Simulation summary

Within B3LYP-D4/C-PCM, transition state 2 in the aqueous-phase scission of the Si-Si bond of Si(OH)$_3$-SiH$_2$SiH$_3$, a cluster model of Si, by the OH⁻ anion (3 further explicit waters, etchant at 1 mol/L, associative path; at this point: Si-Si breaks) is found to have a Si–Si(leaving group) distance of 2.884 Å and an abs(ν$_{imag}$) of 124 1/cm. intermediate 1 in the cleavage of the Si-Si bond of SiF$_3$-SiH(SiH$_3$)$_2$, a cluster model of silicon, by HF$_2$⁻ in water (3 further explicit waters, etchant at 1 mol/L, associative path; at this point: adduct) was studied in B3LYP-D4/C-PCM, where its Si–Si(leaving group) distance equals 2.341 Å. Within B3LYP-D4/C-PCM, the third transition state in the aqueous cleavage of the Si-Si bond of SiH3-SiH3 (a cluster model of silicon) by OH⁻ (4 further explicit waters, etchant at 1 mol/L, associative path; at this point: H transfer) is found to have a Si–Si(leaving group) distance of 4.136 Å and an abs(ν$_{imag}$) of 756 1/cm. Within B3LYP-D4/C-PCM, the first transition state in the aqueous cleavage of the Si-Si bond of SiF3-Si(OH)3 (a cluster model of silicon) by OH⁻ (3 further explicit waters, etchant at 1 mol/L, associative path; at this point: Si-O forms and 2 H transfers) is found to have a Si–Si(leaving group) distance of 2.346 Å, an abs(ν$_{imag}$) of 991 1/cm, an interatomic distance r(Si-O) for the developing bond of 1.897 Å and a bond angle between the attacking and departing groups of 91 deg. Within B3LYP-D4/C-PCM, the second transition state in the aqueous cleavage of the Si-Si bond of SiH2(NH2)-SiH3 (a cluster model of silicon-rich nitride) by F⁻ (3 further explicit waters, etchant at 1 mol/L, associative path; at this point: H transfer) is found to have a Si–Si(leaving group) distance of 2.358 Å and an abs(ν$_{imag}$) of 1058 1/cm. Within B3LYP-D4/C-PCM, the second transition state in the aqueous oxidation of the Si-Si bond of SiH(OSiH3)2-SiH3 (a cluster model of silicon's native oxide) by peracetic acid with HF (3 further explicit waters, etchant at 1 mol/L, its parts already together, multistep oxidation; at this point: Si-O forms, Si-Si breaks, O-O breaks and H transfer) is found to have a Si–Si(leaving group) distance of 2.427 Å and an abs(ν$_{imag}$) of 470 1/cm. Within B3LYP-D4/C-PCM, the fifth transition state in the aqueous cleavage of the Si-Si bond of SiF3-SiH3 (a cluster model of silicon) by NH2O⁻ (3 further explicit waters, etchant at 1 mol/L, associative path; at this point: Si-Si breaks) is found to have a Si–Si(leaving group) distance of 3.236 Å and an abs(ν$_{imag}$) of 103 1/cm. Within B3LYP-D4/C-PCM, the transition state in the aqueous oxidation of the Si-Si bond of SiH-Si at a corner of a ten-atom cage cut from silicon and capped with H, as on a (111) face (a cluster model of silicon) by H2O2 with HF (3 further explicit waters, etchant at 1 mol/L, its parts already together, one-step oxidation; at this point: 2 Si-O bonds form, Si-Si breaks, O-O breaks and 4 H transfers) is found to have a Si–Si(leaving group) distance of 2.471 Å, an abs(ν$_{imag}$) of 526 1/cm, an interatomic distance r(Si-O) for the developing bond of 2.538 Å and a bond angle between the attacking and departing groups of 42 deg. the second transition state in the aqueous oxidation of the Si-Si bond of SiF3-SiF3 (a cluster model of silicon) by HO2⁻ (3 further explicit waters, etchant at 1 mol/L, multistep oxidation; at this point: Si-O forms) was studied in B3LYP-D4/C-PCM, where its Si–Si(leaving group) distance equals 2.334 Å, its abs(ν$_{imag}$) equals 53 1/cm, its interatomic distance r(Si-O) for the developing bond equals 2.744 Å and its bond angle between the attacking and departing groups equals 66 deg. the second transition state in the aqueous cleavage of the Si-Si bond of Si(SiH3)2F-SiH3 (a cluster model of silicon) by water (helped by NH3) (3 further explicit waters, etchant at 1 mol/L, associative path; at this point: Si-Si breaks) was studied in B3LYP-D4/C-PCM, where its Si–Si(leaving group) distance equals 3.323 Å and its abs(ν$_{imag}$) equals 110 1/cm. the first intermediate in the aqueous cleavage of the Si-Si bond of SiH3-SiH3 (a cluster model of silicon) by OH⁻ (2 further explicit waters, etchant at 1 mol/L, associative path; at this point: adduct) was studied in B3LYP-D4/C-PCM, where its Si–Si(leaving group) distance equals 2.353 Å, its interatomic distance between Si and O in the new bond equals 1.906 Å and its angle θ between the newly formed bond and the bond to the leaving group (LG) equals 91 deg. Within B3LYP-D4/C-PCM, the first transition state in the aqueous cleavage of the Si-Si bond of Si(OH)3-Si(GeH3)3 (a cluster model of SiGe) by water (3 further explicit waters, in pure water, direct path with no adduct; at this point: Si-O forms, Si-Si breaks and H transfer) is found to have a Si–Si(leaving group) distance of 2.890 Å, an abs(ν$_{imag}$) of 360 1/cm, an interatomic distance r(Si-O) for the developing bond of 1.754 Å and a bond angle between the attacking and departing groups of 179 deg. the second transition state in the aqueous cleavage of the Si-Si bond of SiF-Si across the dimer of a nine-atom cage cut from Si(100) and capped with H (a cluster model of silicon) by water (3 further explicit waters, in pure water, associative path; at this point: Si-Si breaks) was studied in B3LYP-D4/C-PCM, where its Si–Si(leaving group) distance equals 3.337 Å and its abs(ν$_{imag}$) equals 62 1/cm. Within B3LYP-D4/C-PCM, the third transition state in the aqueous cleavage of the Si-Si bond of Si(SiH3)2F-SiH3 (a cluster model of silicon) by water (helped by H3PO4) (3 further explicit waters, etchant at 1 mol/L, associative path; at this point: 2 H transfers) is found to have a Si–Si(leaving group) distance of 4.146 Å and an abs(ν$_{imag}$) of 784 1/cm. the first reaction intermediate for F⁻(aq) cleaving the Si-Si bond of SiH$_2$(SiH$_3$)-SiH$_3$ (a silicon cluster model) (2 further explicit waters, etchant at 1 mol/L, associative path; at this point: adduct) was studied in B3LYP-D4/C-PCM, where its Si–Si(leaving group) distance equals 2.344 Å, its interatomic distance between Si and F in the new bond equals 1.927 Å and its angle θ between the newly formed bond and the bond to the leaving group (LG) equals 91 deg. the second transition state in the aqueous oxidation of the Si-Si bond of SiH(OH)2-SiH3 (a cluster model of silicon) by H2O2 with HF (3 further explicit waters, etchant at 1 mol/L, its parts already together, multistep oxidation; at this point: Si-O forms, Si-Si breaks, O-O breaks and 2 H transfers) was studied in B3LYP-D4/C-PCM, where its Si–Si(leaving group) distance equals 2.462 Å and its abs(ν$_{imag}$) equals 390 1/cm. Within B3LYP-D4/C-PCM, the second transition state in the aqueous cleavage of the Si-Si bond of Si(OH)2-Si on an edge of a ten-atom cage cut from silicon and capped with H, as on a (100) face (a cluster model of silicon) by NH2O⁻ (3 further explicit waters, etchant at 1 mol/L, associative path; at this point: Si-Si breaks) is found to have a Si–Si(leaving group) distance of 3.082 Å and an abs(ν$_{imag}$) of 53 1/cm. the third transition state of the wet etch of Si by aqueous OH⁻, for cleavage of the Si-Si bond of the cluster Si(SiH$_3$)(OH)$_2$-SiH$_3$ (2 further explicit waters, etchant at 1 mol/L, associative path; at this point: H transfer) was studied in B3LYP-D4/C-PCM, where its Si–Si(leaving group) distance equals 4.074 Å and its abs(ν$_{imag}$) equals 1053 1/cm. Within B3LYP-D4/C-PCM, the first reaction intermediate for F⁻(aq) cleaving the Si-Si bond of SiF$_3$-SiH$_2$SiH$_3$ (a silicon cluster model) (3 further explicit waters, etchant at 1 mol/L, associative path; at this point: adduct) is found to have a Si–Si(leaving group) distance of 2.344 Å. Within B3LYP-D4/C-PCM, the first intermediate in the aqueous cleavage of the Si-Si bond of SiH(OH)-SiH2 in the ring SiH(OH)(SiH2)5 (a cluster model of amorphous silicon) by HF (3 further explicit waters, etchant at 1 mol/L, associative path; at this point: adduct) is found to have a Si–Si(leaving group) distance of 2.352 Å, an interatomic distance between Si and F in the new bond of 1.801 Å and an angle θ between the newly formed bond and the bond to the leaving group (LG) of 90 deg. the first transition state in the aqueous cleavage of the Si-Si bond of SiHF2-SiH3 (a cluster model of silicon) by HF with H3O⁺ (3 further explicit waters, etchant at 1 mol/L, its parts already together, associative path; at this point: Si-F forms) was studied in B3LYP-D4/C-PCM, where its Si–Si(leaving group) distance equals 2.339 Å, its abs(ν$_{imag}$) equals 94 1/cm, its interatomic distance r(Si-F) for the developing bond equals 2.293 Å and its bond angle between the attacking and departing groups equals 78 deg. Within B3LYP-D4/C-PCM, the second transition state in the aqueous cleavage of the Si-Si bond of SiH2(OH)-SiH3 (a cluster model of silicon) by F⁻ with NH4⁺ (3 further explicit waters, etchant at 1 mol/L, its parts already together, associative path; at this point: Si-Si breaks) is found to have a Si–Si(leaving group) distance of 3.155 Å and an abs(ν$_{imag}$) of 63 1/cm. the intermediate of Si-Si bond oxidation by HO$_2$⁻ in water, computed on the SiH(SiH$_3$)$_2$-SiH$_3$ cluster model of silicon (4 further explicit waters, etchant at 1 mol/L, multistep oxidation; at this point: with the bond whole) was studied in B3LYP-D4/C-PCM, where its Si–Si(leaving group) distance equals 2.359 Å. Within B3LYP-D4/C-PCM, the second intermediate in the aqueous cleavage of the Si-Si bond of Si(OH)3-Si(GeH3)3 (a cluster model of SiGe) by OH⁻ (3 further explicit waters, etchant at 1 mol/L, associative path; at this point: with the bond broken and a new group on the center) is found to have a Si–Si(leaving group) distance of 4.028 Å.